DFT results

Task: estimate the r2SCAN+rVV10 result for monoclinic Al4As2Se3 (Cc).
Answer: ρ 3.81 g/cm³, decomposition energy (negative if stable) 5 meV atom⁻¹ and cohesive energy of the solid 4.06 eV per atom